Calculated properties

InBNP (No. 156), pressure: 2.5 GPa by DFT (PBEsol) (remark: without LO-TO splitting) → ω_max(Γ) 939 1/cm
Na2HgSiS3Se (No. 8) by DFT (PBEsol) → static dielectric constant 11.2
Li2BaSe2 (No. 164) by PET-OMat-S (machine-learned potential) → cell volume per atom 26.0 Å³/atom
KRb2TlCl6 (No. 148) by GW (G0W0 from r2SCAN) → theoretical minimum direct band gap 5.238 eV
Sc2SeS2 (No. 43) by PET-MAD-S 1.6 (machine-learned potential) → cell volume per atom 22.3 Å³/atom
MnRh2Al3 (P4/mmm), +1.5% biaxial strain in the (001) plane, other dimensions held by optB88-vdW → net magnetization 0.37 Bohr magnetons per atom
L10 CoPt, uniaxial strain ε = +2% along [001] by SevenNet-l3i5 (machine-learned potential) → lowest zone-centre optic mode frequency (negative when imaginary) 125.1 1/cm
Ga2S2Se (No. 9), (001) in-plane biaxial strain of -1% by mTASK → theoretical energy gap 3.33 eV
CaScRh2 (No. 123) by r2SCAN meta-GGA → room-temperature resistivity 3.5 uOhm cm
YRuIr (No. 74) by HSE06 hybrid DFT → compression modulus 199 GPa
DyCoSi3 (No. 107) by HSE12s → net magnetization 0.92 Bohr magnetons per atom
Mg2Cd2Zn2Te5Se (No. 6) by HSE06 hybrid DFT (remark: doubtful: it includes the strain energy of another functional's geometry) → energy relative to the composition-weighted average of MgCdZnTe3 and MgCdZnSe3 in their R3m forms -8.204 meV atom⁻¹
LaZnAsN (No. 160) by SOGGA → density of states within about 0.2 eV of the Fermi energy 0.842 states/eV per atom, ⟨v_F⟩ 2.646 10⁵ m/s
Mg2Hf5Zr3Zn2 (Imm2) by PET-OMat-S (machine-learned potential) → ΔE_f -0.08 eV/atom
GdIr3Pt2 (No. 65) by DFT (PBEsol) → net magnetization 1.15 Bohr magnetons per atom
Ta5Ni (No. 10) by MACE-MPA-0 (machine-learned potential) → maximum phonon frequency at Γ (simulation cell) 144.5 1/cm
RhCu (Amm2) by PBEsol+DMFT → highest long-lived on-site d-electron moment in the paramagnetic (PM) phase 0.239 μB, max. instantaneous d moment 1.258 μB, quasiparticle mass renormalization 1.242
Au2Ga2GeO6 (No. 12), pressure: 9 GPa by HSE06 hybrid DFT (remark: without LO-TO splitting) → ω_max(Γ) 750 1/cm
Sr6SnSiO2 (No. 225) by DFT (PBEsol) → modulus of rigidity (Hill average) 40.30 GPa, Hill-averaged Young's modulus 95.50 GPa, maximum phonon frequency at Γ (simulation cell) 343.2 1/cm, polycrystalline Poisson's ratio ν (Hill average) 0.185, polycrystalline P-wave velocity 4.776 km/s, polycrystalline transverse sound velocity 2.970 km/s
Fe2CoPt3 (No. 10) by r2SCAN meta-GGA → lattice parameter a 4.617 Å, unit-cell parameter b 2.711 Å, lattice constant c 6.596 Å, theoretical density 15.21 g/cc, mean nearest-neighbour (NN) spacing 2.659 Å, interaxial angle β in the conventional cell 92.03 degrees
Ra2YMoO6 (Fm-3m), -0.75% biaxial strain in the (001) plane by DFT-LDA → density of states within about 0.2 eV of the Fermi energy 0.350 states/eV per atom
Ba2ZnWO6 (Fm-3m), +3.6% biaxial strain in the (110) plane, other dimensions held by PET-OMAD-S (machine-learned potential) → lowest zone-centre optic mode frequency (negative when imaginary) 34.36 1/cm
Sn7GeAs8Se8 (No. 3), pressure: 1 GPa by SCAN+rVV10 → theoretical energy gap 1.34 eV
TiGe (No. 198) by HISS → lowest zone-centre optic mode frequency (negative when imaginary) -32.61 1/cm